Simulation summary

crystal, symmetry, functional, E_f [eV per atom]
tetragonal PdAu2O4, I41/a, r²SCAN+rVV10, -0.2